compound, case, theory, remark, result
amorphous SiO2 with 1.4 free OH per nm², "etch step (*O)3Si(OH) + HF(g) + NH3(g) → (*O)3SiF + H2O(g) + NH3(g) (HF replacing OH, with NH3 as the proton's relay), at the Si that starts bonded to O at 1.62, O at 1.63, O at 1.65 and O at 1.66 Å, whose 1.62 Å bond breaks, 1.45 nm² cell", rev-vdW-DF2//r²SCAN+rVV10, "r2SCAN+rVV10 missed its lab check on barriers; a lower path may exist; one patch of a glass that a learned potential made; one site of one small amorphous model; the surface is metastable, as it has a lower form", "energy barrier from the adsorbed reactants to the transition state 0.69 eV; ΔETS vs. isolated reactants -0.76 eV; back-reaction barrier from an intermediate 0.46 eV; effective activation energy Ea,eff (largest rise from any state to any subsequent state, desorption included) 1.08 eV"
amorphous Ta2O5 surface with an OH density of 4.7 nm⁻², "etch step *Ta + *OH + HCl(g) → *Ta-Cl + H2O(g) (HCl turning OH into H2O), 1.27 nm² supercell", r²SCAN+rVV10, "not checked against measurements; a barrierless path may exist; a higher saddle may lie on the way; one patch of a glass that a learned potential made; the saddle covers only a later part of the step; the surface is metastable, as it has a lower form", activation energy referenced to the starting configuration of the path 0.34 eV; ΔETS (relative to the separated reactants) -0.53 eV